- Zr-Ni-Al compound Zr2NiAl2 (No. 15): r²SCAN interband ε2 (3 eV) 13, interband ε2 (5 eV) 9.4
- LiTl3Te2S6 (C2/m): r²SCAN formation energy -0.36 eV/atom
- Ir-Zn-Ga compound Ir6Zn5Ga (No. 71): r²SCAN reflectance (450 nm) 45 %, reflectance (550 nm) 39 %, reflectance (633 nm) 36 %, reflectance (650 nm) 41 %
- Cr3TeI7 (No. 156): r²SCAN+U+rVV10 electron mass (in the ab plane) 0.71 m_e, electron mass (along c) 1.1 m_e
- Pt-Ag compound Pt5Ag3 (No. 38): r²SCAN electrons per atom (filled shells, Pt 5d) 9.0, band centre from the Fermi level (filled shells, Pt 5d) -2.99 eV, electrons per atom (filled shells, Ag 4d) 9.8, band centre from the Fermi level (filled shells, Ag 4d) -4.45 eV
- Hf-Cu-Ga compound HfCu6Ga6 (No. 71): r²SCAN electrons per atom (filled shells, Ga 4p) 2.4, band centre from the Fermi level (filled shells, Ga 4p) -4.05 eV
- SrMn2(P2O7)2 (No. 2): r²SCAN+U largest spin moment within a sphere 3.32 μB
- C6H10CoN2O8 (C2/c): r²SCAN+U+rVV10 distance to the next valence band of its spin 0.22 eV
- Ca-Cu-In-Sn compound Ca2Cu4InSn3 (No. 115): r²SCAN interband ε2 (3 eV) 11, interband ε2 (5 eV) 5.7
- Al2O3 (aluminum(III) oxide) (No. 13): r²SCAN + SOC valence spin splitting 0.00 meV, valence spin splitting coefficient α 0.00 eV Å, conduction spin splitting 0.00 meV, conduction spin splitting coefficient α 0.00 eV Å
- CaLaGa3OS6 (P21): r²SCAN field gradient Vzz (Ca) 1.45 ×10²¹ V/m², field gradient's asymmetry (Ca) 0.14, quadrupole coupling size (Ca) 1.43 MHz, highest NQR line (Ca) 0.306 MHz, field gradient Vzz (La) 8.20 ×10²¹ V/m², field gradient's asymmetry (La) 0.95
- NdDyH2I4 (No. 187): r²SCAN+rVV10 nearest neighbours (Dy–H) 2.33 Å, nearest neighbours (Nd–H) 2.33 Å, nearest neighbours (Dy–I) 3.13 Å, nearest neighbours (Nd–I) 3.20 Å
- C18H15ClN2O2 (No. 2): r²SCAN + SOC r2SCAN gap with the coupling 3.30 eV
- strontium lanthanum copper selenide (SrLaCuSe3) (No. 62): HSE06 computed band gap 1.04 eV
- Ca-La-In compound CaLa6In5 (No. 71): r²SCAN reflectance (450 nm) 54 %, reflectance (550 nm) 57 %, reflectance (633 nm) 58 %, reflectance (650 nm) 58 %
- yttrium platinum telluride (Y4PtTe3) (No. 65): r²SCAN+rVV10 permittivity at 633 nm (ε1) 6.2, permittivity at 633 nm (ε2) 5.2
- C8H8ClN3S (No. 2): r²SCAN+rVV10 electron mass (at 26° from the normal to the bc plane) 1.1 m_e, electron mass (at 5° from [101]) 6.0 m_e, electron mass (at 12° from the normal to the ac plane) 12 m_e
- Ba-Ag-Au-Zn compound Ba2Ag3AuZn4 (No. 115): r²SCAN permittivity at 633 nm (ε1) -9.8, permittivity at 633 nm (ε2) 18
- Ca3SeS2 (No. 71): r²SCAN distance to the next valence band 0.00 eV
- Sr2Ir3PtGa4 (P-4m2): r²SCAN bulk modulus 123 GPa
- Ce2SBr2 (No. 166): r²SCAN+rVV10 volume 29.3 Å³/atom
- InMo6Se8 Chevrel phase: r²SCAN (remark: metallic, and in good metals electrons carry most of the heat) bulk over shear modulus 2.36, longitudinal sound speed 2.96 km/s, transverse sound speed 1.54 km/s, mean sound speed 1.72 km/s, Debye temperature 184 K, minimum lattice thermal conductivity 0.43 W/(m K)
- C4H6EuN3O7 (No. 154): r²SCAN+rVV10 computed band gap 0.52 eV
- SrAg2O3 (Pmmn): r²SCAN elastic constant (C44) 19.1 GPa, elastic constant (C55) 17.5 GPa, elastic constant (C66) 36.2 GPa
- V-Mo-Ir-Pt compound VMoIrPt (No. 47): r²SCAN (remark: metallic, and in good metals electrons carry most of the heat) bulk over shear modulus 1.76, longitudinal sound speed 5.84 km/s, transverse sound speed 3.32 km/s, mean sound speed 3.69 km/s, Debye temperature 452 K, minimum lattice thermal conductivity 1.2 W/(m K)
- Ti-V-Ga compound Ti4VGa5 (No. 123): r²SCAN largest spin moment within a sphere 1.62 μB
- Ni-Cu compound NiCu3 (No. 187): r²SCAN electrons per atom (filled shells, Ni 3d) 8.9, band centre from the Fermi level (filled shells, Ni 3d) -1.68 eV, electrons per atom (filled shells, Cu 3d) 9.8, band centre from the Fermi level (filled shells, Cu 3d) -3.04 eV
- Ca2ZrIr4Ge3 (P-4m2): r²SCAN mean Bader basin volume (Ca) 13.2 Å³, mean Bader basin volume (Zr) 14.0 Å³, mean Bader basin volume (Ir) 24.6 Å³, mean Bader basin volume (Ge) 16.3 Å³
- potassium actinium neptunium telluride (K2AcNpTe4) (No. 10): r²SCAN+rVV10 shifted to the HSE06 gap refractive index at 589 nm (perpendicular to the ab plane) 2.45, refractive index at 589 nm (along b) 2.73, refractive index at 589 nm (along a) 2.83
- rubidium lithium scandium bromide (RbLiScBr5) (No. 15): r²SCAN+rVV10 volume 31.5 Å³/atom
- Fe-Ni-Al compound FeNi4Al5 (No. 123): r²SCAN net magnetic moment 0.00 μB/atom
- Ta-Mo-Cr compound Ta3Mo4Cr (No. 123): r²SCAN computed band gap 0.00 eV